SrCeCuS4 [No. 11] by r²SCAN -> average volume per atom 21.7 A^3/atom
Cs3ClF6 [No. 71] by r2SCAN shifted to the HSE06 gap -> lowest photon energy with direct absorption coefficient α_dir ≥ 1 μm⁻¹ 4.41 eV, calculated energy difference ΔE (absorption onset minus band gap) 0.18 eV, lowest photon energy with direct absorption coefficient α_dir ≥ 10 μm⁻¹ 6.62 eV, coefficient of direct absorption for 589 nm light 0.00 per μm, ideal solar cell efficiency for a 0.5 μm thick absorber with direct absorption only 0.0 %
BaPt2Al2 [No. 14] by r²SCAN -> DOS at the Fermi level (SOC included) 0.39 per eV per atom
HoCo2In [Pmma] by r²SCAN -> Drude plasma frequency 2.69 eV, square root of the mean-square Fermi velocity 3.08 ×10⁵ m/s, ρλ 22.6 ×10⁻¹⁶ Ω m², minimum unscreened plasma frequency 1.22 eV, highest plasma frequency ω_p in any direction 3.59 eV, ρλ along the most favorable axis 14.1 ×10⁻¹⁶ Ω m²
Cu3TiTe2Se2 [No. 35] by r²SCAN -> average Bader volume per Cu atom 15.7 Å^3, average Bader volume per Ti atom 10.6 Å^3, average Bader volume per Te atom 36.7 Å^3, average Bader volume per Se atom 30.6 Å^3
Y4Pt2Ag [No. 166] by r²SCAN (remark: metallic, and in good metals electrons carry most of the heat) -> B/G 3.38, P-wave velocity V_P 3.79 km/s, transverse sound velocity 1.75 km/s, average sound velocity 1.97 km/s, characteristic Debye temperature Θ 202 K, theoretical minimum κ_L 0.48 W m⁻¹ K⁻¹
LuTiO3Cl [No. 12] by r2SCAN with spin–orbit coupling -> VB spin splitting 0.00 meV, VB spin-splitting coefficient α 0.00 eV Å, conduction-band spin splitting 0.00 meV, conduction band spin splitting parameter α_c 0.00 eV Å
TiVW6 [No. 123] by r²SCAN (remark: metallic, and in good metals electrons carry most of the heat) -> electronic thermal conductivity from the Wiedemann–Franz law at 300 K 140 W m⁻¹ K⁻¹, B/G 2.66, P-wave velocity V_P 5.07 km/s, transverse sound velocity 2.54 km/s, average sound velocity 2.85 km/s, characteristic Debye temperature Θ 340 K, theoretical minimum κ_L 0.91 W m⁻¹ K⁻¹
C14H10Cl3NO4 [No. 5] by r2SCAN+rVV10 -> average Bader volume per C atom 9.4 Å^3, average Bader volume per H atom 4.9 Å^3, average Bader volume per O atom 16.2 Å^3, average Bader volume per N atom 12.2 Å^3, average Bader volume per Cl atom 30.6 Å^3
ZrTa3Ni2 [No. 42] by r²SCAN -> shortest Ni–Ni distance 2.46 Å, minimum tantalum–nickel bond distance d_min 2.63 Å, minimum zirconium–nickel bond distance d_min 2.67 Å
K2Ga2Sn [No. 139] by r²SCAN -> DOS at the Fermi level (SOC included) 0.20 per eV per atom
BaScTe2 [No. 166] by r2SCAN+rVV10 -> DOS at the Fermi level (SOC included) 0.60 per eV per atom
YAlB4 [No. 55] by r²SCAN (remark: metallic, and in good metals electrons carry most of the heat) -> B/G 1.15, P-wave velocity V_P 9.53 km/s, transverse sound velocity 6.05 km/s, average sound velocity 6.65 km/s, characteristic Debye temperature Θ 913 K, theoretical minimum κ_L 2.6 W m⁻¹ K⁻¹
sodium yttrium pyrophosphate [No. 4] by r²SCAN -> B_0 36 GPa
CaRuF5 [No. 15] by r²SCAN -> electron effective mass m_n* (density of states) 34 m₀, CB effective density of states at 300 K 5.1e+21 cm⁻³, energy difference from the first conduction band to the next with the same spin 0.00 eV, effective mass of holes 6.5 m₀, hole density-of-states effective mass 13 m₀, N_v at 300 K 1.2e+21 cm⁻³
Li4Al3Ge3O12Br sodalite by r2SCAN with spin–orbit coupling -> VB spin splitting 0.00 meV, conduction-band spin splitting 0.00 meV